Simulation summary

[DFT-r2SCAN] Ba2FeNbO6 [P4/mmm], spins ferromagnetic: net moment = 0.48 μB/atom
[DFT (LDA)] Mn3Co3S8 [R-3m]: net moment = 0.42 μB/atom
[DFT-PBE] CsCaMn4As4 [P4/mmm]: net moment = 0.00 μB/atom
[DFT-PBEsol] Fe2PdMn [P3m1], +2% biaxial strain in (0001), no Poisson relaxation (remark: not the ground state; doubtful): net moment = 0.53 μB/atom